First-principles data

## CuInSn2O6 (R3, No. 146)
MVS results
electronic density of states near the Fermi level (within about 0.2 eV): 0.720 states/eV per atom

## AgCuZnGeTe4 (I-4, No. 82), -1% biaxial strain in the (001) plane
PBEsol results
electronic density of states near the Fermi level (within about 0.2 eV): 0.116 states/eV per atom
total energy per atom referenced to zero strain: 1.001 meV/atom
average in-plane stress (tensile positive): -0.562 GPa

## KPdF6 (R-3m), -3.6% uniaxial strain along [1-100]
BLYP results
electronic density of states near the Fermi level (within about 0.2 eV): 1.063 states/eV per atom

## Ta3Ni4 (I4/mmm, No. 139), -1% uniaxial strain along [100]
r2SCAN results
electronic density of states near the Fermi level (within about 0.2 eV): 0.467 states/eV per atom
total energy per atom referenced to zero strain: 0.668 meV/atom
uniaxial stress (tension positive): -1.564 GPa

## Nb2CoZn (P4/mmm, No. 123)
HSE06 results
electronic density of states near the Fermi level (within about 0.2 eV): 0.679 states/eV per atom
average Fermi velocity: 4.622 10⁵ m/s
G_VRH: 56.22 GPa
E_VRH: 151.9 GPa
elastic stiffness c11: 296.7 GPa
elastic stiffness c12: 128.4 GPa

## AgCuAuSn (Pmmm, No. 47)
r2SCAN results
electronic density of states near the Fermi level (within about 0.2 eV): 0.287 states/eV per atom

## Ti2ReS3Se3 (Cm, No. 8), on the lattice of Hf2ReS3Se3
HSEsol results
electronic density of states near the Fermi level (within about 0.2 eV): 0.113 states/eV per atom

## CdNbF6 (Fm-3m, No. 225)
MS2 results
remark: doubtful: the average over energy may be far from the value at the Fermi level itself, and can even change the other way
electronic density of states near the Fermi level (within about 0.2 eV): 1.961 states/eV per atom

## In3Sb2As (I4/mmm, No. 139), +0.8% uniaxial strain along [110]
WC results
electronic density of states near the Fermi level (within about 0.2 eV): 0.583 states/eV per atom

## FeCo2PdNi4 (P-4m2, No. 115)
r2SCAN results
electronic density of states near the Fermi level (within about 0.2 eV): 0.706 states/eV per atom
spin polarization near the Fermi level: -61.60 %
max. atomic spin moment ms: 3.003 μB

## NbV5 (P-3m1, No. 164), +2% uniaxial strain along [0001]
WC results
electronic density of states near the Fermi level (within about 0.2 eV): 1.720 states/eV per atom

## BaCu2Sb2 (P4/nmm, No. 129)
r2SCAN+D3(BJ) results
electronic density of states near the Fermi level (within about 0.2 eV): 0.342 states/eV per atom

## Ag6CdIn (P4/mmm, No. 123)
HSE06 results
remark: doubtful: the cells may differ in a second way, such as a distortion that only some of them made, so their differences needn't come from the stated change
electronic density of states near the Fermi level (within about 0.2 eV): 0.260 states/eV per atom

## NdPd2Ge2 (I4/mmm)
PBEsol results
electronic density of states near the Fermi level (within about 0.2 eV): 2.111 states/eV per atom
spin polarization near the Fermi level: 66.86 %
max. atomic spin moment ms: 3.079 μB

## Sc2ZrPd (P4/mmm, No. 123), -0.5% biaxial strain in the (001) plane
PBEsol results
remark: doubtful: the average over energy may be far from the value at the Fermi level itself, and can even change the other way
electronic density of states near the Fermi level (within about 0.2 eV): 1.115 states/eV per atom

## hexagonal trinickel nitride, +3% biaxial strain in the (10-10) plane
HISS results
electronic density of states near the Fermi level (within about 0.2 eV): 0.350 states/eV per atom
total energy per atom referenced to zero strain: 16.58 meV/atom
average in-plane stress (tensile positive): 8.770 GPa